Computed values

According to vdW-DF2, GaGeSb (space group P-3m1, #164) has an enthalpy of formation of -0.07 eV/atom.

At the GGA-PBEsol level, MnPtPdZn (space group F-43m, #216) (at p = 4 GPa) shows a N(E) within ~0.2 eV of EF of 0.477 states/eV per atom, a ⟨vF⟩ of 5.645 10⁵ m/s, a near-EF spin polarization of -29.84 % and a max. atomic spin moment ms of 3.587 μ_B.